According to r2SCAN molecular dynamics, the recoil ejection of OH from the surface of hydroxylated monoclinic HfO2(-111), with 2.3 terminal OH, 2.3 bridging OH and 2.3 H2O per nm² (single trajectory, recoil energy 8.088 eV, whole OH group kicked along the outward surface normal, 1 O–Hf bond to the surface, group's O atom 0.56 Å below the topmost atom, 1.31 nm² cell, 0 K) (remark: the fragment may still share charge with the slab where its flight was stopped) has a net spin moment inside the atomic spheres of the OH at 50.29 fs of 0.00 μ_B, a net spin moment inside the atomic spheres of the OH at 59.24 fs of 0.00 μ_B, a net spin moment inside the atomic spheres of the OH at 70.11 fs of 0.26 μ_B and a net spin moment inside the atomic spheres of the OH at 81.09 fs of 0.30 μ_B.